Computed values

We ran HSE06 on Al on Ga's site next to Ti on Ga's site in beta-Ga2O3 (C2/m) (charge 0, spin 1/2, on the Ga site with 6 O at a mean 2.00 Å and the Ga site with 6 O at a mean 2.00 Å, about C1 symmetry, nucleus: Ga with 4 O at 1.82 to 1.86 Å, 3.33 Å from the atom with the most spin) and found that its quadrupole coupling eQVzz/h of ⁶⁹Ga is 15.2 MHz, its field-gradient asymmetry η is 0.83, its net spin on the atom (in its Voronoi cell) is 0.003 electrons, its net s spin on the atom (in its PAW sphere) is 0.002 electrons and its net p spin on the atom (in its PAW sphere) is 0.001 electrons.